[DD-r2SCAN + one-dimensional multiphonon theory with HSE06 coupling] IGZO [P2/m], W–H defect pair (W(In)–H(i)), cation-ordered structure, In site coordinated by 6 O, average distance 2.19 Å, total magnetic moment 1 μB for q = +3 and 2 μB for q = +2 (remark: the pair isn't bound at some charges; from an extrapolated curve; other routes probably dominate; such values missed their lab check badly, and real capture can be far faster): electron capture cross-section σ_n at room temperature via direct multiphonon emission, defect charge q = +3 before capture = 4.5e-16 cm²